DFT (r2SCAN) run on diamond cubic Si in Fd-3m, S on Si's site next to Se on Si's site, net spin 1 μB at charge +1 and 0 μB at charge 0 (remark: depends on the cell's size; this method missed its lab check) finished: charge-state transition level (1+/0) referenced to the VBM = 0.67 eV, charge-state transition level (1+/0) under the CBM = 0.10 eV
r²SCAN with HSE06 band edges run on sphalerite (zinc monosulfide), Niᵢ center (remark: a lower state may be missing; less sure for a partly filled d or f shell; the host's gap may be too narrow) finished: charge-state transition level (2+/1+) referenced to the VBM = 0.60 eV, charge-state transition level (2+/1+) under the CBM = 2.77 eV, charge-state transition level (1+/0) referenced to the VBM = 1.68 eV, charge-state transition level (1+/0) under the CBM = 1.69 eV
DFT (r2SCAN) run on hexagonal La2O3 in P-3m1, Si on La's site, net spin 1 μB at charge 0 and 0 μB at charge -1, in a metastable form at charge 0 (remark: one charge is never the lowest (negative U); this method missed its lab check) finished: charge-state transition level (0/1-) referenced to the VBM = 2.96 eV, charge-state transition level (0/1-) under the CBM = 1.27 eV
DD-r²SCAN run on w-aluminium nitride, Ca_Al–Va_N complex, spin-polarized, total moment 1 μB at charge state -1 and 0 μB at charge state -2 finished: charge-state transition level (1-/2-) referenced to the VBM = 5.87 eV, charge-state transition level (1-/2-) under the CBM = 0.78 eV